Calculated properties

| crystal | space group | system | functional | remark | electronic DOS in a window of about ±0.4 eV centered on the Fermi energy [states/eV per atom] |
|---|---|---|---|---|---|
| Ti<sub>2</sub>W<sub>3</sub>N<sub>5</sub> | P-6m2 | - | DFT (r2SCAN) | - | 0.284 |
| WIr<sub>3</sub> | Pm-3m | neutral Ir<sub>W</sub> defect, 32-atom supercell | DFT-PBEsol | - | 0.722 |
| Nb<sub>2</sub>Pt<sub>9</sub>Al | P4/mmm | neutral V<sub>Pt</sub> defect (site 3 of 4), 24-atom supercell | DFT (r2SCAN) | doubtful: the average over energy may be far from the value at the Fermi level itself, and can even change the other way | 0.616 |
| CaRh2Al2 | P4/nmm | neutral Al vacancy (5-fold site), 30-atom cell | MGGAC | - | 0.385 |